{"formula": "Ba3(BO3)As", "sg": "P63/mmc", "case": "point defect Vac(Ba), Wyckoff position 4f (1/3, 2/3, 0.6)", "xc": "DD-RSH-CAM", "remark": "further charges may be stable", "ε(−/2−) − Ev [eV]": 0.66, "Ec − ε(−/2−) [eV]": 2.21}